DFT results

the Bi4Pt2Rh(001) surface in C2/m (6.1 Å film) was studied in HSE06, where its work function φ equals 4.04 eV.
the MoZr2Ge6(001) surface in C222 (20.6 Å film) was studied in HSEsol, where its work function φ equals 3.55 eV.
Within r2SCAN, the In3Mg4(0001) surface in P6_3/m (13.2 Å film) is found to have a work function φ of 3.74 eV.
The P_Se defect (site 4 of 4) in a sheet of TaZr3Se8 (4.17% P) was studied in HSE03, where its work function φ equals 5.08 eV.
the ZnCo4(110) surface in I4/m (11.8 Å film) was studied in r2SCAN, where its work function φ equals 4.41 eV.
Within HSE12s, a 2D form of VSe5 in Cmcm (2 layers) (remark: doubtful) is found to have a work function φ of 4.52 eV.
the AgHfGe2(101) surface in P4/nmm (10.7 Å film) was studied in r²SCAN+rVV10, where its work function φ equals 4.99 eV.
the Ga4NiRu2La(10-10) surface in R-3m (3.6 Å film) was studied in HSE12s, where its work function φ equals 3.69 eV.
the Sn4Ir4In2Ba(100) surface in I-42m (10.6 Å film) was studied in optPBE-vdW, where its work function φ equals 4.32 eV.
the AlGaAs2(11-20) surface in P-3m1 (7.5 Å film) was studied in r²SCAN+rVV10+SOC, where its work function φ equals 5.64 eV.
Within HSE06, a (10-10) surface slab of HfNbCSn (about 8 Å thick, with Pb for the outermost Sn) is found to have a work function φ of 3.70 eV.
Within r2SCAN, the TiZr3As4(11-20) surface in P3m1 (3.7 Å film) is found to have a work function φ of 4.61 eV.
Within HSE12s, the CuNi2Ti(100) surface in Pmmn (8.3 Å film) is found to have a work function φ of 4.40 eV.
The (0001) surface of Ta4Mo3 in R-3m (19.6 Å film) was studied in HSE06, where its work function φ equals 3.70 eV.
Within r2SCAN, the AlFeO4(100) surface in I4_1md (9.3 Å film) (remark: not the ground state) is found to have a work function φ of 7.78 eV.
Within HSE06, the (101) surface of Pd4NiIn5 in P4/mmm (12.6 Å film) is found to have a work function φ of 4.38 eV.